Computed values

compound; symmetry; theory; shear modulus [GPa]; Young's modulus [GPa]
YHfPt₆; P4/mmm, No. 123; r2SCAN; 92; 241
TiAuGa₂; P4/mmm, No. 123; r2SCAN; 50; 133
Cu2ZnSiTe2Se2; C2; r2SCAN; 29; 76
Hf4O; Cmce; r2SCAN; 84; 212